ZrSiO4 (I41/amd), Er on Si's site / DD-RSH-CAM (remark: this charge state isn't settled) / d_min(Er–O), q = +3: 2.00 Å / Er displacement from the ideal lattice site, charge state +3: 1.56 Å / d_min(Er–O), q = +2: 2.03 Å / Er displacement from the ideal lattice site, charge state +2: 1.40 Å / d_min(Er–O), q = -1: 2.00 Å / Er displacement from the ideal lattice site, charge state -1: 0.01 Å
ceria (CeO2) (Fm-3m), Er on Ce's site / DD-RSH-CAM / d_min(Er–O), q = -1: 2.39 Å / Er displacement from the ideal lattice site, charge state -1: 0.00 Å